DFT results

formula & case & method & remark & result \\
\hline
a-HfO2 with an OH site density of 6.7 sites/nm² & reaction Hf(NEtMe)4 → HfC12H32N4(H)* (in which the surface's O-H bond parts, with what it took from the surface in brackets; Hf(NEtMe)4 = tetrakis(ethylmethylamido)hafnium) at a full inhibitor layer of bis(dimethylamino)dimethylsilane (bound by SiMe2(NMe2)2 + H* → SiC4H12N* + C2H7N; 1.7 per nm²), in-plane cell area 1.19 nm² & rev-vdW-DF2//r2SCAN+rVV10 & not checked against measurements; one patch of a glass that a learned potential made & transition-state energy (relative to the separated reactants) -0.22 eV; shift of the transition-state energy by the inhibitor (inhibited less uninhibited surface, each at its best site) 1.01 eV \\
clean W(110) & reaction SiH(NMe2)3 → Si(NMe2)3* + H* (SiH(NMe2)3 = tris(dimethylamino)silane) at a full inhibitor layer of aniline (bound by aniline → C6H6N* + ½ H2; 2.7 per nm²), less one molecule per cell,, in-plane cell area 1.48 nm² & rev-vdW-DF2//r2SCAN+rVV10 & not checked against measurements & transition-state energy (relative to the separated reactants) -0.36 eV; activation barrier (from the adsorbed state) 0.57 eV; reaction energy (from the separated reactants to the adsorbed products) -0.77 eV \\
dried amorphous SiO2 with 1.4 × 10¹⁴ free OH/cm² and strained, exposed surface Si & reaction [C4H9S]* + Ru(EtCp)2 → EtCp* + [C4H9S]Ru(EtCp) (Ru(EtCp)2 = bis(ethylcyclopentadienyl)ruthenium) at a full inhibitor layer of butanethiol (bound by BuSH → C4H9S* + H*; 0.7 per nm²), in-plane cell area 1.45 nm² & rev-vdW-DF2//r2SCAN+rVV10 & not checked against measurements; from a constrained structure, not a true saddle; one patch of a glass that a learned potential made; the slab has a lower form & transition-state energy (relative to the separated reactants) 2.04 eV; activation barrier (from the adsorbed state) 2.86 eV \\
clean Cu(100) & reaction Hf(NMe2)4 → C8H23HfN4* + H* (by C-H scission; Hf(NMe2)4 = tetrakis(dimethylamido)hafnium) at a full inhibitor layer of butanethiol (bound by BuSH → C4H9S* + ½ H2; 5.9 per nm²), less one molecule per cell,, in-plane cell area 1.01 nm² & rev-vdW-DF2//r2SCAN+rVV10 & not checked against measurements; a higher saddle may lie on the way; the reference layer relaxed to a lower form & transition-state energy (relative to the separated reactants) 2.30 eV; activation barrier (from the adsorbed state) 2.92 eV \\
bare TiN(100) slab & reaction NiCp2 → Ni(C5H5)* + C5H5* (NiCp2 = bis(cyclopentadienyl)nickel) at a full inhibitor layer of butanethiol (bound by BuSH → C4H9S* + ½ H2; 5.6 per nm²), in-plane cell area 1.78 nm² & r2SCAN+rVV10 & not checked against measurements; from a constrained structure, not a true saddle; the inhibitors move aside, over an unknown barrier; the reference layer relaxed to a lower form & transition-state energy (relative to the separated reactants) 6.35 eV; activation barrier (from the adsorbed state) 6.75 eV; shift of the transition-state energy by the inhibitor (inhibited less uninhibited surface, each at its best site) 7.75 eV \\
Ru(0001) with O adatoms occupying 25% of the hcp hollow sites in a (2×2) array & reaction Ru(EtCp)2 → C14H17Ru* + H* (by C-H scission, with the H going to the surface's O; Ru(EtCp)2 = bis(ethylcyclopentadienyl)ruthenium) at a full inhibitor layer of (dimethylamino)trimethylsilane (bound by SiMe3(NMe2) → SiC3H9* + C2H6N*; 1.1 per nm²), in-plane cell area 1.76 nm² & optB88-vdW//r2SCAN+rVV10 & not checked against measurements; from a constrained structure, not a true saddle; the inhibitors move aside, over an unknown barrier & transition-state energy (relative to the separated reactants) 1.34 eV; activation barrier (from the adsorbed state) 2.51 eV; shift of the transition-state energy by the inhibitor (inhibited less uninhibited surface, each at its best site) 2.05 eV \\